DFT results

According to HISS, W3MnB8 (Fmmm, orthorhombic) (remark: not the ground state; doubtful: the cell and its end members may not have kept one structure) has an alloy formation enthalpy from the P6/mmm parent compounds MnB2 and WB2 of -84.18 meV atom⁻¹.